Simulation summary

Compound & Space group & System & Theory & Remark & Result \\
\hline
OH-terminated α-cristobalite SiO2(101) with 4.9 single Si-OH groups per nm² & - & band of the O-H stretch of weakly hydrogen-bonded OH bonded to Hf and Si (one mode per cell) at the reacting site after the step Si-O-H* + HfCl4 → Si-O-HfCl3* + HCl (earlier: SiCl4 binds at O-H and loses Cl as HCl, then H2O replaces the grafted group's Cl with OH, releasing HCl (three times)), 1.6 nm² surface cell & rev-vdW-DF2 & such values missed their lab check in r2SCAN+rVV10; the product may have lower forms & ν̃_harm 3453 cm⁻¹ \\
amorphous In-Ga-Zn-O (In:Ga:Zn = 2:1:3) & - & In atom (with a share of the trapped electrons; neighbours O at 2.08, 2.21, 2.22 and 2.32 Å; nearest metal Zn at 2.71 Å; 2.45 Å from the defect) at an O vacancy holding one H (charge -1; as H on metal; the missing O was bonded to 2 In and 1 Ga; nearest metals Ga at 2.0 Å, In at 2.4 Å, In at 2.4 Å, Zn at 3.1 Å and Ga at 3.1 Å) & HSE06 ΔSCF on r2SCAN geometries & not checked against measurements; a learned potential made the glass; it may ionize in a larger cell; metals trap two of the electrons, and in HSE06 such forms are almost never as stable as charge +1; includes a lasting rearrangement of the glass; without the cell's charged background, about 0.2 eV higher per unit of positive charge & ΔBE(In 3d) relative to the In mean in the defect-free film -0.39 eV \\
restructured amorphous Si3N4 with fluorine and NH & - & one impact of a neutral 5 eV H atom, straight down the normal, aimed 1.77 Å off the H atom sitting 0.7 Å above the top and 1.30 Å off the N atom at the top, slab at 0 K, depth measured downward from the host's highest atom, negative above & r2SCAN molecular dynamics & one trajectory, not a mean; a learned potential made the glass & potential energy gained by the system at time 12.4 fs 3.32 eV; potential energy gained by the system at time 14.7 fs 1.78 eV; potential energy gained by the system at time 19.4 fs 0.44 eV; potential energy gained by the system at time 26 fs 0.70 eV; potential energy gained by the system at time 33.1 fs 0.46 eV; potential energy gained by the system at time 37.5 fs 0.34 eV \\
Al/H co-substituted tetragonal Hf0.5Zr0.5O2 of space group P42/nmc, with Al on 6.25% of cation sites and H on 3.12% of anion sites & - & zero stress, one Hf15Zr15Al2O62H2 special quasirandom structure (SQS) & r2SCAN & not checked against measurements; the tetragonal cell is distorted, and is tetragonal only on average; the cell is held, and may deform if free & mean optical dielectric constant 4.77 \\
proton dissociation step [Ga(C3H4N2)2(H2O)4]^3+ <=> [Ga(C3H4N2)2(OH)(H2O)3]^2+ + H^+ in water & - & ligand, in any protonation state: imidazole & ωB97M-V/SMD//B3LYP-D4 with 12 explicit outer waters & this method missed its lab check; the method's mean absolute error on like measurements is 1.6 log units & pKa (25 °C) 3.0; standard-state reaction Gibbs free energy (25 °C) 17.3 kJ mol⁻¹ \\
gaseous HfO(OH)2 & - & name: dihydroxooxohafnium & G0W0@ωB97X-D3(BJ)//ωB97X-D3(BJ) & not checked against measurements & binding energy of occupied level 7 counted down from the HOMO, degenerate levels counted once 16.8 eV; binding energy of occupied level 8 counted down from the HOMO, degenerate levels counted once 25.9 eV; binding energy of occupied level 9 counted down from the HOMO, degenerate levels counted once 30.3 eV \\
gas-phase reaction AuMe3(PF3) → AuMe3 + PF3 & - & - & a collision-limit estimate on ωB97M-V//PBE0-D3(BJ) & not checked against measurements & log10 of an upper bound on the high-pressure rate constant in s⁻¹ at 200 °C 7.0; log10 of an upper bound on the high-pressure rate constant in s⁻¹ at 300 °C 9.1; log10 of an upper bound on the high-pressure rate constant in s⁻¹ at 400 °C 10.5 \\
Ti5Si3 & P63/mcm & Mn5Si3-type structure, in shear on (01-10) along [0001], other stresses relaxed & PBEsol & the same calculation in r2SCAN missed its lab check & theoretical shear strength at the first true-stress peak 17.9 GPa \\
cubic OsAl & Pm-3m, cubic & Ar bound to the Al vacancy & PBEsol on rescaled r2SCAN geometries & not checked against measurements; the small cell strains the interstitial, raising its energy; the lone vacancy reconstructs, with one Os atom moved from its own site to a site of Al & base-10 logarithm of the number of vacancies per host atom needed to bind half of the argon atoms at 100 °C -83.7; base-10 logarithm of the number of vacancies per host atom needed to bind half of the argon atoms at 400 °C -46.2; base-10 logarithm of the number of vacancies per host atom needed to bind half of the argon atoms at 800 °C -28.8 \\
Br/Si(100)-(2×1) (1 ML, one Br per dimer atom) & - & C atom (in CH3; bonded to 3 H, and to Si of the surface) of reacted GaMe3 (split into C2H6BrGa (with Br from the slab, with no bond to the surface) and CH3 (on Si)), θ = 0.85 nm⁻² & PBEsol ΔSCF on r2SCAN+rVV10 geometries & not checked against measurements; other products may be lower & C 1s BE shift relative to C coordinated to 3 H and one Ga in trimethylgallium (TMG) vapor -0.75 eV \\
gaseous NbPhCl4 & - & name: tetrachloro(phenyl)niobium & ωB97M-V//ωB97X-D3(BJ) & - & Nb 4d contribution to the orbital occupied by the extra electron at the optimized anion geometry 71 %; Cl 3p contribution to the orbital occupied by the extra electron at the optimized anion geometry 18 %; C 2p contribution to the orbital occupied by the extra electron at the optimized anion geometry 6 %; fraction of the relaxed anion's excess-electron orbital outside the occupied free-atom shells 5 %; RMS radius of the excess-electron orbital in the relaxed anion 1.7 Å \\
wurtzite AlN & P63mc & Y on Al's site next to interstitial H, charge 0, spin 1/2, about Cs symmetry, nucleus: N with 4 Al at 1.89 to 1.93 Å and 1 H at 2.04 Å, 2.04 Å from the atom with the most spin, mean of 2 alike & HSE06 & this charge is never the stable one & smallest-magnitude principal value of the ¹⁴N hyperfine tensor 11.4 MHz; ¹⁴N A-tensor eigenvalue of intermediate magnitude 11.5 MHz; ¹⁴N hyperfine A-tensor eigenvalue with the largest absolute value 25.6 MHz; core-polarization correction to the ¹⁴N Fermi-contact hyperfine coupling -4.33 MHz \\